Simulation summary

crystal, system, theory, remark, segregation energy from a substitutional site in bulk NiAl (negative if bound) [eV]
"NiAl (CsCl prototype), Σ5 (310)[001] symmetric tilt GB, S on Ni site", "substitutional at a Ni site 1.4 Å from the GB plane, one solute per 0.78 nm²", r²SCAN, not checked against measurements, -0.93